Simulation summary

Task: estimate the scalar-relativistic r2SCAN result for an isolated pair of neutral H and Sr atoms (lowest electronic state found, positive if the Sr end is positive).
Answer: permanent dipole moment (PDM) at R = 0.05 Å 0.40 D, permanent dipole moment (PDM) at R = 0.07 Å 0.35 D, permanent dipole moment (PDM) at R = 0.1 Å 0.32 D, permanent dipole moment (PDM) at R = 0.125 Å 0.30 D, permanent dipole moment (PDM) at R = 0.15 Å 0.29 D and permanent dipole moment (PDM) at R = 0.2 Å 0.32 D

Task: estimate the PBE0-D3(BJ) result for gaseous YFCl2.
Answer: dipole moment 0.65 D, E(HOMO) -9.06 eV, calculated HOMO–LUMO gap 6.38 eV, zero-point energy (ZPE) 9.4 kJ mol⁻¹, S°_298 340 J/(mol K) and ω of the strongest IR band (harmonic) 606 1/cm

Q: What does scalar-relativistic r2SCAN give for a neutral K atom interacting with a neutral Pd atom in vacuum (lowest-energy state found, μ > 0 for Pd(δ+) polarity)?
A: The permanent dipole moment (PDM) at R = 1.2 Å is -2.32 D, the permanent dipole moment (PDM) at R = 1.3 Å is -3.11 D, the permanent dipole moment (PDM) at R = 1.4 Å is -3.84 D, the permanent dipole moment (PDM) at R = 1.5 Å is -4.44 D, the permanent dipole moment (PDM) at R = 1.6 Å is -4.92 D and the permanent dipole moment (PDM) at R = 1.8 Å is -5.52 D.

Task: estimate the PBE0-D3(BJ) result for gaseous [LiEt]2.
Answer: dipole moment 0.02 D, E(HOMO) -4.98 eV, calculated HOMO–LUMO gap 4.63 eV, zero-point energy (ZPE) 335.3 kJ mol⁻¹, S°_298 382 J/(mol K) and ω of the strongest IR band (harmonic) 3030 1/cm

Task: estimate the scalar-relativistic r2SCAN result for an isolated pair of neutral Cd and I atoms (lowest electronic state found, positive if the I end is positive).
Answer: permanent dipole moment (PDM) at R = 0.35 Å -1.07 D, permanent dipole moment (PDM) at R = 0.4 Å -1.23 D, permanent dipole moment (PDM) at R = 0.45 Å -1.03 D, permanent dipole moment (PDM) at R = 0.5 Å -0.40 D, permanent dipole moment (PDM) at R = 0.6 Å -2.41 D and permanent dipole moment (PDM) at R = 0.7 Å 1.58 D

Q: What does scalar-relativistic r2SCAN give for a neutral Tc atom interacting with a neutral Ru atom in vacuum (lowest-energy state found, μ > 0 for Ru(δ+) polarity)?
A: The permanent dipole moment (PDM) at R = 0.7 Å is 0.13 D, the permanent dipole moment (PDM) at R = 0.8 Å is -0.97 D, the permanent dipole moment (PDM) at R = 0.9 Å is -0.99 D, the permanent dipole moment (PDM) at R = 1 Å is -0.82 D, the permanent dipole moment (PDM) at R = 1.1 Å is -0.49 D and the permanent dipole moment (PDM) at R = 1.2 Å is -0.50 D.

Q: What does PBE0-D3(BJ) give for gaseous [Al(SiH3)3]2?
A: The dipole moment is 0.90 D, the E(HOMO) is -7.18 eV, the calculated HOMO–LUMO gap is 5.23 eV, the zero-point energy (ZPE) is 389.2 kJ mol⁻¹, the S°_298 is 635 J/(mol K) and the ω of the strongest IR band (harmonic) is 846 1/cm.

Q: What does ωB97X-D3(BJ) give for gaseous GaF2?
A: The dipole moment is 2.49 D.

Task: estimate the PBE0-D3(BJ) result for gaseous CuCl(N2).
Answer: dipole moment 4.95 D, E(HOMO) -7.77 eV, calculated HOMO–LUMO gap 5.34 eV, zero-point energy (ZPE) 24.2 kJ mol⁻¹, S°_298 293 J/(mol K) and ω of the strongest IR band (harmonic) 2423 1/cm

Q: What does scalar-relativistic r2SCAN give for a neutral Na atom interacting with a neutral Ar atom in vacuum (lowest-energy state found, μ > 0 for Ar(δ+) polarity)?
A: The permanent dipole moment (PDM) at R = 2.6 Å is 2.29 D, the permanent dipole moment (PDM) at R = 2.8 Å is 1.95 D, the permanent dipole moment (PDM) at R = 3 Å is 1.59 D and the permanent dipole moment (PDM) at R = 3.25 Å is 1.18 D.

Q: What does PBE0-D3(BJ) give for gaseous SeH(iPr)?
A: The dipole moment is 1.65 D, the E(HOMO) is -6.42 eV, the calculated HOMO–LUMO gap is 6.05 eV, the zero-point energy (ZPE) is 266.6 kJ mol⁻¹, the S°_298 is 332 J/(mol K) and the ω of the strongest IR band (harmonic) is 1247 1/cm.

Task: estimate the ωB97M-V without VV10//ωB97X-D3(BJ) result for gaseous NbO(OH)3 (name: trihydroxooxoniobium).
Answer: dipole moment 0.41 D

Q: What does PBE0-D3(BJ) give for gaseous GaF3(NMe3)?
A: The dipole moment is 6.69 D, the E(HOMO) is -9.33 eV, the calculated HOMO–LUMO gap is 8.72 eV, the zero-point energy (ZPE) is 342.2 kJ mol⁻¹, the S°_298 is 417 J/(mol K) and the ω of the strongest IR band (harmonic) is 683 1/cm.

Q: What does ωB97X-D3(BJ) give for gaseous Co(NH2)(CO)2 (remark: a ground state's spin is unsure)?
A: The dipole moment is 0.74 D.

Q: What does scalar-relativistic r2SCAN give for a neutral Ni atom interacting with a neutral Ru atom in vacuum (lowest-energy state found, μ > 0 for Ru(δ+) polarity)?
A: The permanent dipole moment (PDM) at R = 1.3 Å is 1.85 D, the permanent dipole moment (PDM) at R = 1.4 Å is 1.78 D, the permanent dipole moment (PDM) at R = 1.5 Å is 1.55 D, the permanent dipole moment (PDM) at R = 1.6 Å is 0.76 D, the permanent dipole moment (PDM) at R = 1.8 Å is 0.63 D and the permanent dipole moment (PDM) at R = 2 Å is 0.52 D.

Task: estimate the scalar-relativistic r2SCAN result for an isolated pair of neutral Cr and Lu atoms (lowest electronic state found, positive if the Lu end is positive).
Answer: permanent dipole moment (PDM) at R = 2.2 Å 0.73 D and permanent dipole moment (PDM) at R = 2.4 Å 0.80 D

Q: What does ωB97M-V without VV10//ωB97X-D3(BJ) give for gaseous SiCl2(AsH3) (name: (arsine)dichlorosilicon)?
A: The dipole moment is 4.08 D.

Q: What does scalar-relativistic r2SCAN give for a neutral Cs atom interacting with a neutral Tl atom in vacuum (lowest-energy state found, μ > 0 for Tl(δ+) polarity)?
A: The permanent dipole moment (PDM) at R = 2.6 Å is -7.50 D, the permanent dipole moment (PDM) at R = 2.8 Å is -7.98 D and the permanent dipole moment (PDM) at R = 3 Å is -8.56 D.

Task: estimate the ωB97X-D3(BJ) result for gaseous SiHCl3.
Answer: dipole moment 0.83 D

Task: estimate the rev-vdW-DF2 result for gaseous Ti(C16H22N2Si)(NMe2)2 (C16H22N2Si has SMILES Cc1c(C)c(C)[c-]([Si](C)(C)[N-]c2ccccn2)c1C) (from the crystal with space group P21/c, 4 formula units per primitive cell).
Answer: dipole moment 3.00 D, Ti-N bond length (avg.) 1.957 Å and Ti-C bond length (avg.) 2.416 Å

Task: estimate the ωB97M-V without VV10//ωB97X-D3(BJ) result for gaseous WFCl4 (name: tetrachlorofluorotungsten).
Answer: dipole moment 0.50 D

Q: What does scalar-relativistic r2SCAN give for a neutral Xe atom interacting with a neutral Hg atom in vacuum (lowest-energy state found, μ > 0 for Hg(δ+) polarity)?
A: The permanent dipole moment (PDM) at R = 0.4 Å is -2.32 D, the permanent dipole moment (PDM) at R = 0.45 Å is -2.84 D, the permanent dipole moment (PDM) at R = 0.5 Å is -0.28 D, the permanent dipole moment (PDM) at R = 0.6 Å is -1.68 D, the permanent dipole moment (PDM) at R = 0.7 Å is -1.21 D and the permanent dipole moment (PDM) at R = 0.8 Å is 1.56 D.

Q: What does scalar-relativistic r2SCAN give for a neutral S atom interacting with a neutral Se atom in vacuum (lowest-energy state found, μ > 0 for Se(δ+) polarity)?
A: The permanent dipole moment (PDM) at R = 0.2 Å is -0.29 D, the permanent dipole moment (PDM) at R = 0.25 Å is -2.27 D, the permanent dipole moment (PDM) at R = 0.3 Å is -3.70 D, the permanent dipole moment (PDM) at R = 0.35 Å is -0.95 D, the permanent dipole moment (PDM) at R = 0.4 Å is -0.96 D and the permanent dipole moment (PDM) at R = 0.45 Å is -1.12 D.

Task: estimate the scalar-relativistic r2SCAN result for a neutral Al atom interacting with a neutral Y atom in vacuum (lowest-energy state found, μ > 0 for Y(δ+) polarity).
Answer: permanent dipole moment (PDM) at R = 0.5 Å 3.28 D, permanent dipole moment (PDM) at R = 0.6 Å 3.87 D, permanent dipole moment (PDM) at R = 0.7 Å 4.02 D, permanent dipole moment (PDM) at R = 0.8 Å 3.83 D, permanent dipole moment (PDM) at R = 0.9 Å 4.73 D and permanent dipole moment (PDM) at R = 1 Å 4.02 D

Task: estimate the scalar-relativistic r2SCAN result for an isolated pair of neutral V and As atoms (lowest electronic state found, positive if the As end is positive).
Answer: permanent dipole moment (PDM) at R = 1.2 Å 0.90 D, permanent dipole moment (PDM) at R = 1.3 Å -0.02 D, permanent dipole moment (PDM) at R = 1.4 Å -0.82 D, permanent dipole moment (PDM) at R = 1.5 Å -1.48 D, permanent dipole moment (PDM) at R = 1.6 Å -2.33 D and permanent dipole moment (PDM) at R = 1.8 Å -3.25 D

Task: estimate the PBE0-D3(BJ) result for gaseous InH3(NH3).
Answer: dipole moment 4.67 D, E(HOMO) -7.31 eV, calculated HOMO–LUMO gap 6.35 eV, zero-point energy (ZPE) 146.1 kJ mol⁻¹, S°_298 302 J/(mol K) and ω of the strongest IR band (harmonic) 1760 1/cm

Task: estimate the scalar-relativistic r2SCAN result for an isolated pair of neutral Nb and Ru atoms (lowest electronic state found, positive if the Ru end is positive).
Answer: permanent dipole moment (PDM) at R = 0.7 Å -3.08 D, permanent dipole moment (PDM) at R = 0.8 Å -2.00 D, permanent dipole moment (PDM) at R = 0.9 Å -2.13 D, permanent dipole moment (PDM) at R = 1 Å -2.24 D, permanent dipole moment (PDM) at R = 1.1 Å -2.07 D and permanent dipole moment (PDM) at R = 1.2 Å -1.67 D

Task: estimate the ωB97M-V without VV10//ωB97X-D3(BJ) result for gaseous Sb(OEt)3 (name: triethoxoantimony).
Answer: dipole moment 1.34 D

Task: estimate the PBE0-D3(BJ) result for gaseous [GaMe2(NEtMe)]2.
Answer: dipole moment 0.49 D, E(HOMO) -6.65 eV, calculated HOMO–LUMO gap 6.32 eV, zero-point energy (ZPE) 966.4 kJ mol⁻¹, S°_298 654 J/(mol K) and ω of the strongest IR band (harmonic) 3125 1/cm

Task: estimate the ωB97M-V without VV10//ωB97X-D3(BJ) result for gaseous GaH2(NEt2) (name: (diethylamido)dihydridogallium).
Answer: dipole moment 0.80 D

Q: What does scalar-relativistic r2SCAN give for a neutral He atom interacting with a neutral Os atom in vacuum (lowest-energy state found, μ > 0 for Os(δ+) polarity)?
A: The permanent dipole moment (PDM) at R = 0.8 Å is 1.10 D, the permanent dipole moment (PDM) at R = 0.9 Å is 0.96 D, the permanent dipole moment (PDM) at R = 1 Å is 0.78 D, the permanent dipole moment (PDM) at R = 1.1 Å is 0.57 D, the permanent dipole moment (PDM) at R = 1.2 Å is 0.35 D and the permanent dipole moment (PDM) at R = 1.3 Å is -0.26 D.

Q: What does PBE0-D3(BJ) give for gaseous [Be(OH)2]2?
A: The dipole moment is 0.03 D, the E(HOMO) is -8.27 eV, the calculated HOMO–LUMO gap is 7.64 eV, the zero-point energy (ZPE) is 163.4 kJ mol⁻¹, the S°_298 is 355 J/(mol K) and the ω of the strongest IR band (harmonic) is 1251 1/cm.